## GaAs in F-43m, ordered alloy with Ge on 1 of 8 Ga sites, neutral Ga7GeAs8 cell of symmetry F-43m, in shear on (111) along [11-2], other stresses relaxed
HSE06 on r2SCAN geometries results
remark: not checked against measurements; a rough estimate, from a coarse k-mesh; another distortion may set in much earlier; earlier instabilities weren't tested
theoretical strength in shear τth (estimated at the strain of the r²SCAN stress peak): 6.04 GPa

## AuSn in P6_3/mmc, NiAs-type, (0001)[1-100] shear, other stress components relaxed
RPBE results
remark: the same calculation in r2SCAN missed its lab check
τ_ideal (true shear stress, first peak): 2.11 GPa